Simulation summary

Q: What does DFT-r2SCAN give for an O atom (bonded to 3 In and 1 Zn; 2.79 Å from the defect) at an O vacancy holding one H (charge +1; as H on metal; the missing O was bonded to 4 In; nearest metals In at 2.0 Å, In at 2.5 Å, In at 2.6 Å, In at 3.4 Å and In at 4.2 Å) in a-InGaZnO (In:Ga:Zn = 10:1:1) (remark: such values missed their lab check; a learned potential made the glass)?
A: The quadrupole coupling C_Q of ¹⁷O is 2.61 MHz and the field-gradient asymmetry η is 0.87.

Task: estimate the HSE06 on r²SCAN geometries result for an O atom (bonded to 1 In, 1 Ga and 1 Zn at 1.82 to 2.10 Å) in a-InGaZnO (In:Ga:Zn = 1:1:4) (defect-free, melt-quenched sample 6) (remark: such values missed their lab check; a learned potential made the glass).
Answer: quadrupole coupling C_Q of ¹⁷O 5.88 MHz

Q: What does HSE06 on r²SCAN geometries give for an O atom (bonded to 4 Zn; 3.19 Å from the defect) at an O vacancy holding two H (charge +2; as one H on metal and a hydroxyl; the missing O was bonded to 2 In and 2 Zn; nearest metals Zn at 1.9 Å, Zn at 1.9 Å, In at 2.6 Å, In at 2.9 Å and Zn at 3.3 Å) in indium zinc oxide (amorphous, 1 In per 5 Zn) (remark: such values missed their lab check; a learned potential made the glass)?
A: The quadrupole coupling C_Q of ¹⁷O is -1.03 MHz.

Q: What does DFT-r2SCAN give for an O atom (bonded to 2 Ga and 1 Zn; 2.96 Å from the defect) at interstitial H (charge -1; as a hydroxyl; nearest metals Ga at 2.4 Å, Ga at 2.4 Å, Ga at 2.7 Å, Zn at 2.8 Å and Ga at 3.1 Å) in amorphous Ga-Zn oxide (Ga:Zn = 2:1) (remark: such values missed their lab check; a learned potential made the glass; metals trap two of the electrons; includes a lasting rearrangement of the glass)?
A: The quadrupole coupling C_Q of ¹⁷O is 5.71 MHz and the field-gradient asymmetry η is 0.40.

Task: estimate the DFT-r2SCAN result for an O atom (bonded to 1 In and 3 Zn; 3.88 Å from the defect) at an O vacancy with one H 3.6 Å away (charge -1; as H on metal; the missing O was bonded to 1 In and 3 Zn; the metals nearest to the vacant site are In at 2.0 Å, Zn at 2.1 Å, In at 2.4 Å, In at 2.6 Å and Zn at 3.1 Å) in amorphous In-Zn oxide (In:Zn = 1:1) (remark: such values missed their lab check; a learned potential made the glass; it may ionize in a larger cell; metals trap two of the electrons, and in HSE06 such forms are almost never as stable as charge +1).
Answer: quadrupole coupling C_Q of ¹⁷O 1.68 MHz and field-gradient asymmetry η 0.33

Q: What does HSE06 on r²SCAN geometries give for an O atom (bonded to 2 In and 2 Ga; 2.54 Å from the defect) at interstitial H (charge +1; as a hydroxyl; nearest metals Ga at 2.3 Å, Ga at 2.5 Å, In at 2.8 Å, Ga at 2.8 Å and In at 3.3 Å) in amorphous In-Ga oxide (In:Ga = 1:5) (remark: such values missed their lab check; a learned potential made the glass; includes a lasting rearrangement of the glass)?
A: The quadrupole coupling C_Q of ¹⁷O is 3.52 MHz.

Q: What does DFT-r2SCAN give for an O atom (neighbours Ga at 1.84 Å (which has 4 O), Zn at 2.04 Å (5 O), In at 2.15 Å (5 O), In at 2.50 Å (5 O); 2.38 Å from the defect) at an O vacancy with one H 4.3 Å away (charge +1; as H on metal; the missing O was bonded to 3 Ga and 1 Zn; the metals nearest to the vacant site are Ga at 2.1 Å, Zn at 2.2 Å, Ga at 2.4 Å, Ga at 2.5 Å and Ga at 3.1 Å) in amorphous InGaZnO4 of low density (5.53 g/cm³) (remark: such values missed their lab check; a learned potential made the glass; the structure isn't a minimum in HSE06)?
A: The quadrupole coupling C_Q of ¹⁷O is 3.63 MHz and the field-gradient asymmetry η is 0.67.

Task: estimate the HSE06 on r²SCAN geometries result for an O atom (bonded to 2 In and 1 Ga; 3.70 Å from the defect) at an O vacancy (charge +2; the missing O was bonded to 3 In and 1 Ga; nearest metals In at 2.4 Å, In at 2.5 Å, Ga at 2.7 Å, In at 2.7 Å and Ga at 3.2 Å) in indium gallium oxide (amorphous, 1 In per 1 Ga) (remark: such values missed their lab check; a learned potential made the glass; the structure isn't a minimum in HSE06).
Answer: quadrupole coupling C_Q of ¹⁷O 5.66 MHz